First-principles data

Within r2SCAN, the (10-10) face of hexagonal Laves phase Co<sub>2</sub>Mg (terminated by Mg<sub>2</sub>Co over 2 Co) is found to have a work function φ of 3.8 eV. Within r2SCAN, a dilute B solute on Si's site in C54 TiSi2 [Fddd] is found to have a solution energy E<sub>sol</sub> at solute saturation of 2.66 eV, a volume change of -5.9 Å³ per solute atom and a strongest solute–vacancy binding energy among neighboring sites of 0.66 eV. N on Te's site in Cd5TeS4 [I-4m2] was studied in r²SCAN+rVV10 with HSE06 band edges (remark: further charges may be stable), where its unpaired-electron count n<sub>unp</sub> at a net charge of 0 equals 1 and its unpaired-electron count n<sub>unp</sub> at a net charge of -1 equals 0.00. Within r²SCAN with HSE06 band edges, interstitial Ta in corundum-type Mg4Ta2O9 [P-3c1] (in the growth that favours it most) (remark: further charges may be stable) is found to have a defect formation energy ΔH<sub>D</sub>,q (q = -1, E<sub>F</sub> = E<sub>V</sub>) of 11.54 eV. Si on Ga's site next to Si on Ga's site in CuAu-I ordered InGaAs2 [P-4m2] (an ordered alloy) was studied in r2SCAN (remark: Si_Ga–Si_Ga(+2) can rearrange into a lower defect), where its E<sub>b</sub> (isolated defects minus complex) for (Si<sub>Ga</sub>-Si<sub>Ga</sub>)<sup>+2</sup> from Si<sub>Ga</sub><sup>+1</sup> + Si<sub>Ga</sub><sup>+1</sup> equals -0.29 eV. Within r²SCAN+U, a neutral P vacancy in CuFeO(PO4) [Pnma] (P-rich) is found to have an energy of formation with atoms fixed at their unrelaxed positions of 15.69 eV and a ΔM<sub>tot</sub> of 1 μ_B. Within HSE06, nickel phosphorus trisulfide [C2/m] is found to have a calculated monolayer energy gap of 3.05 eV. C on O's site next to Si on Zr's site in monoclinic ZrO2 [P21/c] was studied in HSE06, where its E<sub>b</sub> (isolated defects minus complex) for (C<sub>O</sub>-Si<sub>Zr</sub>)<sup>+3</sup> from C<sub>O</sub><sup>+3</sup> + Si<sub>Zr</sub><sup>0</sup> equals 2.81 eV, its E<sub>b</sub> (isolated defects minus complex) for (C<sub>O</sub>-Si<sub>Zr</sub>)<sup>+2</sup> from C<sub>O</sub><sup>+2</sup> + Si<sub>Zr</sub><sup>0</sup> equals 3.03 eV and its E<sub>b</sub> (isolated defects minus complex) for (C<sub>O</sub>-Si<sub>Zr</sub>)<sup>-2</sup> from C<sub>O</sub><sup>-2</sup> + Si<sub>Zr</sub><sup>0</sup> equals 0.97 eV.